Computed values

Q: What does r²SCAN on r²SCAN+rVV10 geometries give for a Cl atom (bonded to Hf; 4.6 Å above the adsorbate-free surface's top heavy atom) of intact adsorbed HfCl4 on α-quartz SiO$_2$(10$\bar{1}$0) with 7.6 vicinal silanols per nm² (coverage 0.76 per nm²)?
A: The Q$_{Bader}$ of Cl (ground state) is -0.58 e, the Cl Bader charge (core-hole state, incl. hole charge) is 0.12 e and the increase in the adsorbate's Bader electron population with the core hole (an overestimate of the charge transfer) is 0.09.

Q: What does r²SCAN on r²SCAN+rVV10 geometries give for a Cl atom (in Cl5Si2; bonded to Si; one of 5 alike) of the adsorbed product of the step O-H* + Si2Cl6 → O-Si(SiCl3)Cl2* + HCl (SiCl3 = trichlorosilyl) on AlN(10-10), with one OH on each top Al and one H on each top N (coverage 1.08 per nm²) (remark: the surface is metastable, as it has a lower form; the product may have lower forms)?
A: The Q$_{Bader}$ of Cl (ground state) is -0.75 e, the Cl Bader charge (core-hole state, incl. hole charge) is 0.00 e, the increase in the adsorbate's Bader electron population with the core hole (an overestimate of the charge transfer) is 0.12 and the CLS_max − CLS_min for Cl 2p3/2 over like atoms (initial state) is 0.22 eV.

Task: estimate the r²SCAN on r²SCAN+rVV10 geometries result for a Cl atom (bonded to 3 Pd of the surface) of reacted SiCl4 (split into Cl3Si (on Pd) and Cl (on Pd)) on bare Pd(111) surface (coverage 0.95 per nm²) (remark: other products may be lower).
Answer: Q$_{Bader}$ of Cl (ground state) -0.37 e, Cl Bader charge (core-hole state, incl. hole charge) 0.01 e and increase in the adsorbate's Bader electron population with the core hole (an overestimate of the charge transfer) 0.66

Task: estimate the r²SCAN on r²SCAN+rVV10 geometries result for a Cl atom (in Cl4Ta; bonded to Ta; one of 2 alike) of reacted TaCl5 (split into Cl4Ta (on Hf and O) and Cl (on Hf)) on clean monoclinic HfO$_2$(001) surface (coverage 0.95 per nm²) (remark: the surface is metastable, as it has a lower form; other products may be lower).
Answer: Q$_{Bader}$ of Cl (ground state) -0.53 e, Cl Bader charge (core-hole state, incl. hole charge) 0.10 e, increase in the adsorbate's Bader electron population with the core hole (an overestimate of the charge transfer) 0.27 and CLS_max − CLS_min for Cl 2p3/2 over like atoms (initial state) 0.14 eV

Task: estimate the r²SCAN on r²SCAN+rVV10 geometries result for a Cl atom (in Cl4Mo; bonded to Mo, and to 3 Nb of the surface; one of 4 alike) of the adsorbed product of the step MoCl5 → MoCl4* + Cl* on bare Nb(110) surface (coverage 0.81 per nm²) (remark: the product may have lower forms).
Answer: Q$_{Bader}$ of Cl (ground state) -0.72 e, Cl Bader charge (core-hole state, incl. hole charge) -0.18 e and increase in the adsorbate's Bader electron population with the core hole (an overestimate of the charge transfer) 0.61

Q: What does r²SCAN on r²SCAN+rVV10 geometries give for a Cl atom (in Cl2MoO; bonded to Mo, and to Ti of the surface; Cl-Mo 2.44 Å, Cl-surface Ti 2.58 Å) of reacted MoOCl4 (split into Cl2Mo (on Si and Ti), O (on Si and Ti) and 2 × Cl (on Ti)) on pristine C54 TiSi$_2$(001) (coverage 0.64 per nm²) (remark: the thin slab distorts; the surface is metastable, as it has a lower form; other products may be lower)?
A: The Q$_{Bader}$ of Cl (ground state) is -0.60 e, the Cl Bader charge (core-hole state, incl. hole charge) is -0.04 e and the increase in the adsorbate's Bader electron population with the core hole (an overestimate of the charge transfer) is 0.67.